Crystal & Symmetry & Theory & Density of states within about 0.2 eV of the Fermi level [states/eV per atom] \\
\hline
orthorhombic Bi1 Sc4 Se3 & Pmmm, #47 & GGA-PBEsol & 0.550 \\